Computed values

Compound, Space group, Case, Functional, Remark, Top optical phonon [cm⁻¹]
In3P2As, "I-4m2, #119", -, PBE+D4, without LO-TO splitting, 318
scandium orthotantalate, "Cmmm, #65", -, DFT (PBEsol), without LO-TO splitting, 813
CsAgPb2Br6, "P4/mmm, #123", -, PET-OMAD-S (machine-learned potential), without LO-TO splitting, 179
HfSSe, -, "sheet, ε_biax = +1.6% in plane", DFT (PBE), without LO-TO splitting, 295
Cd2AsCl, "P3m1, #156", "ε_biax = +2.4% in the (0001) plane, all other strains zero", DFT (PBE), without LO-TO splitting, 185
InGaAl6N8, Pm, -, PET-MAD-S 1.6 (machine-learned potential), without LO-TO splitting, 833
BaCaNb2O6, P4/mmm, -, SevenNet-0 (machine-learned potential), without LO-TO splitting, 658
WO3, Pm-3m, +1.5% uniaxial strain along [111], DFT (PBE), without LO-TO splitting, 567